Au2B in Pnnm by PET-MAD-S 1.6 (machine-learned potential) (remark: doubtful: it relaxed to a cell whose proportions differ from the given one's by over 8%) → Γ-point frequency of the computational cell's topmost phonon branch 492.6 1/cm
orthorhombic NaLi2Se2S7 in #44 by MACE-MPA-0 (machine-learned potential) (remark: doubtful: it relaxed to a cell whose proportions differ from the given one's by over 8%) → Γ-point frequency of the computational cell's topmost phonon branch 444.4 1/cm, E_mix (ref. NaLi2Se9 and NaLi2S9, both Imm2) 12.17 meV per atom